Calculated properties

crystal & symmetry & method & length of lattice vector a [Å] & cell length c [Å] & mass density [g/cm3] & average nearest-neighbor distance [Å] \\
\hline
LuGa2AlO6 & R3, no. 146 & r2SCAN meta-GGA & 5.106 & 13.73 & 7.030 & 1.946 \\